DFT results

CdZn2TeIBr3 [Imm2, orthorhombic] / Meep, on r2SCAN with the gap of HSE06 / wire grid polarizer contrast ratio at 193 nm 46.4 dB / wire-grid transmission for the passed polarisation at 193 nm 27 %
HgAsP [P41212, tetragonal], temperature: 600, bands: hse06, carriers: holes, doping: 19 / AMSET without the carriers' screening of phonons (r2SCAN's bands fitted to HSE06's, with spin-orbit coupling) / p-type Seebeck coefficient S (10¹⁹ cm⁻³, 600 K, AMSET) 384 μV/K / maximum p-type power factor at 600 K from AMSET 19.8 μW/(cm K²) / (S²σ)_max for hole doping along the highest-PF axis (AMSET, T = 600 K) 29.2 μW/(cm K²) / AMSET p-type PF_best/PF_worst at 600 K and the optimal doping for the best axis 2.0 / maximum p-type thermoelectric figure of merit at 600 K (assumed κ_L) 0.88
WMoSeS3 [P3m1, trigonal], (0001) surface plane / r2SCAN+rVV10 / surface energy σ 0.2 J m⁻²
Li4Ni3Ti2O9 [C2/m, monoclinic] / DFT (r2SCAN) / elastic shear modulus 99 GPa / modulus of elasticity 246 GPa
Hf2Zr2Os2PdPtSb4 [C2, monoclinic], (010) surface plane / DFT (r2SCAN) (remark: may be polar) / surface energy σ 1.9 J m⁻²
InGeTe2 [P21/c], (101) surface / r2SCAN+rVV10 / surface energy σ 0.2 J m⁻²
Sr6Ca2YO9 [P-3m1, trigonal] / r2SCAN+rVV10 / bulk modulus K 108 GPa
Ni4VO5 [I4/m, tetragonal] / r2SCAN+U / mass per unit volume 6.46 g/cc / decomposition energy ΔE_d (compound minus competing phases) 111 meV atom⁻¹
Cu2Se (dicopper selenide) [P-1, triclinic] / r2SCAN+rVV10 / net magnetization 0.0 μB per atom
TaSe3 (tantalum triselenide) [P21/m, monoclinic] / r2SCAN+rVV10 / mass per unit volume 7.69 g/cc / decomposition energy ΔE_d (compound minus competing phases) 16 meV atom⁻¹ / E_coh 4.82 eV per atom / density of states at the Fermi level 0.18 per eV per atom
ZrSn2O6 [Pbcn, orthorhombic] / DFT (r2SCAN) / bulk modulus K 189 GPa
Sc3Se4 [C2/m, monoclinic] / r2SCAN+rVV10 / net magnetization 0.0 μB per atom
MgZnSiO4 [Pnma] / r2SCAN, of the electrons alone, at long wavelengths / optical anisotropy Δn 0.082 / refr. index 1.743
CaEuCdSb2 [Cmc21, orthorhombic] / hybrid DFT (HSE06) / calculated electronic band gap 0.5 eV
GeSi5As4 [C2/m, monoclinic], temperature: 300 / Boltzmann equation in PET-MAD, on a structure that the potential relaxed and DFT didn't / orientationally averaged κ_ph at room temperature from the BTE with MLIP force constants 19.77 W/m-K / lattice contribution to the thermal conductivity at room temperature, maximum over all directions (Boltzmann transport, machine-learnt potential) 36.48 W/m-K / lowest directional lattice thermal conductivity at room temperature from the Boltzmann transport equation with a machine-learning interatomic potential 3.52 W/m-K / lattice thermal conductivity anisotropy ratio κ_max/κ_min at room temperature (BTE, machine-learned potential) 10.35 / average lattice thermal conductivity without isotope scattering at room temperature from the Boltzmann transport equation with a machine-learned interatomic potential 20.25 W/m-K / mean frequency-normalised phonon linewidth at room temperature from MLIP-based Boltzmann transport 0.40 %
LaScSb2 [R-3m, rhombohedral] / DFT (r2SCAN) / mass per unit volume 5.89 g/cc / decomposition energy ΔE_d (compound minus competing phases) 31 meV atom⁻¹ / E_coh 4.56 eV per atom / density of states at the Fermi level 0.13 per eV per atom
Cd2SiO4 (cadmium orthosilicate) [R-3, rhombohedral] / r2SCAN0 / calculated E_g (direct) 4.57 eV / mass per unit volume 5.01 g/cc / decomposition energy ΔE_d (compound minus competing phases) 55 meV atom⁻¹
RbSrFe4P4 [P4/mmm] / DFT (r2SCAN) / net magnetization 0.0 μB per atom
Sn2Ta2O9 [P2/m, monoclinic] / hybrid DFT (HSE06) / calculated E_g (direct) 4.42 eV / calculated E_g^SOC 3.69 eV
Ga4Si2As2TeSe3 [P3m1, trigonal] / DD-r2SCANH with spin-orbit coupling / difference between the lowest direct and fundamental band gaps (E_dir − E_g) in DD-r2SCANH 0.20 eV
SrPtBi [P-6m2, hexagonal] / r2SCAN+rVV10 / net magnetization 0.0 μB per atom
AcP [P63/mmc] / DFT (r2SCAN) / bulk modulus K 68 GPa
Cr2B5 [P-3m1, trigonal], (01-12) surface plane / DFT (r2SCAN) / electron work function 4.9 eV
CsZn2Sb2 [I4/mmm, tetragonal], (103) surface plane / DFT (r2SCAN) / surface energy σ 0.3 J m⁻²